DFT results

formula & system & theory & average bond distance between vanadium and ammine nitrogen [angstrom] & mean V–O(hydroxido) bond length [angstrom] & average vanadium–water bond length [angstrom] & total number of HBs donated to the outer solvating waters & no. of H-bonds accepted from outer H₂O \\
\hline
[V(NH₃)(OH)(H₂O)₄]²⁺ complex in water & octahedral coordination, spin triplet & B3LYP-D4/C-PCM with 12 explicit outer waters & 2.135 & 1.886 & 2.074 & 10 & 3 \\